Calculated properties

Compound & System & Functional & Shortest bond length from Al to the ligand's phenolic O [Å] & Longest bond length from Al to the ligand's phenolic O [Å] & min. Al–water bond length [Å] & Greatest aluminum–oxygen bond length to an aqua ligand [Å] \\
\hline
aqueous [Al(C$_{6}$H$_{4}$O$_{2}$)(H$_{2}$O)$_{4}$]⁺ ion & octahedral, singlet, ligand bound by 2 phenolic O; ligand, in any protonation state: catecholate & B3LYP-D4/C-PCM with no outer waters & 1.826 & 1.832 & 1.932 & 1.983 \\